| compound | space group | system | method | remark | surface formation energy [J m⁻²] |
|---|---|---|---|---|---|
| rock-salt BaS | - | (110) surface plane, 11.2 Å thin film | revPBE+D3 | - | 0.9 |
| MoTiN2 | #187 | (11-20) surface plane, 4.3 Å thin film | DFT (PBE) | doubtful: it includes the strain energy of another functional's geometry | 2.3 |
| Zn2SrSb2 | #164 | (11-20) surface plane, 9.1 Å thin film | r2SCAN+D4 | doubtful: it includes the strain energy of another functional's geometry | 0.6 |
| Na2Be2O3 | P21/c | (001) surface, 12.3 Å film | r2SCAN+D3(BJ) | - | 1.2 |